Simulation summary

Formula	Space group	Method	Remark	CsTlBr3–CsTlI3 mixing energy (Pm-3m endmembers as reference) [meV per atom]
Br2CsITl	P4/mmm	LDA	doubtful: the cell and its end members may not have kept one structure	4.010